Simulation summary

Crystal, System, Method, Remark, Result
silicon-I, "Al_{Si}-Pt_{Si}, charge 0, spin 1/2, about C1 symmetry, nucleus: Pt with 3 Si at 2.34 to 2.35 Å and 1 Al at 2.44 Å, part of the defect, 2.35 Å from the atom with the most spin", PBEsol on HSE06 geometries, "transition-metal guests' couplings missed their lab check; much of the isotropic part may be the PAW potential's error; the orbital term is left out, and may be large", isotropic ¹⁹⁵Pt hyperfine coupling constant A_iso -88.2 MHz
gaseous W(O)Me⁺, "triplet, cation of: methyloxotungsten", r2SCAN-D4//ωB97X-D3(BJ), "the singlet is spin-contaminated, so the true gap is probably about twice this", triplet-to-singlet electronic energy change 0.23 eV